DFT results

## single Ru adatom on the Cu_0.75Mn_0.25 top layer of Cu(111)
RPBE results
remark: not checked against measurements; the program warned about an electronic state; functionals disagree on its spin; the added element's arrangement is assumed
Ed (hopping, easiest direction): 0.189 eV